Within PBEsol+D3(BJ), BaNCSCl [P21/m, No. 11] is found to have a calculated band-gap energy of 3.91 eV.
hexagonal CdTe(10-10) surface (thickness t = 4.0 Å) was studied in DFT-PBEsol, where its mean nearest-neighbor separation equals 2.750 angstrom, its separation of the film's two opposite outermost atomic planes equals 2.084 angstrom and its shortest interatomic distance d_min equals 2.750 angstrom.
Ti substituting for Sc (site 2 of 2) in YScAlN3 [P1] (1 in 4) was studied in LAK (remark: doubtful: it includes the strain energy of another functional's geometry), where its substitution energy E_sub equals 0.92 eV.
Within PET-MAD-S 1.6 (machine-learned potential), neutral antisite selenium on the tin sublattice (site 1 of 2) in SnSSe [P3m1, No. 156] (pure-element reservoirs, 24-atom supercell) (remark: doubtful: it includes the strain energy of another functional's geometry) is found to have a defect formation enthalpy ΔHf of 2.13 eV.
Within mBJ, a neutral vacancy on the tin sublattice (site 6 of 6) in Sn3GeO8 [Pmm2, No. 25] (24 atoms per supercell) is found to have a net spin magnetization integrated over the cell of 4 μ_B and a max. atomic spin moment ms of 0.790 μ_B.
A neutral vacancy on the oxygen sublattice in ScAgO2 [P63/mmc, No. 194] (pure-element reservoirs, 32-atom supercell) was studied in DFT-r2SCAN (remark: doubtful: it includes the strain energy of another functional's geometry), where its defect formation enthalpy ΔHf equals 5.00 eV.
A two-dimensional structure of Cr2BrCl5 was studied in DFT-PBE (remark: doubtful), where its ionization energy equals 6.34 eV.
GaAl3N4(11-20) surface [P3m1, No. 156] (thickness t = 4.7 Å) was studied in DFT-PBEsol, where its E_surf equals 2.36 J/m^2.
Mercury replacing aluminum in ScAlN2 [R-3m, No. 166] (1 in every 8 substituted) was studied in DFT-r2SCAN, where its substitution energy E_sub equals 8.01 eV.
Within WC, CuPt-ordered In2AsSb (remark: doubtful) is found to have a N(E) within ~0.2 eV of EF of 0.033 states/eV per atom.
Within r2SCAN+rVV10, a two-dimensional structure of MnPS3 [C2/m, No. 12] (2 layers thick) (remark: not the ground state) is found to have an energy of cleavage of 0.27 J/m^2.
beta-Si3N4(0001) surface [P63/m, No. 176] (thickness t = 4.4 Å) was studied in HSE06@PBE, where its ionization energy equals 6.75 eV.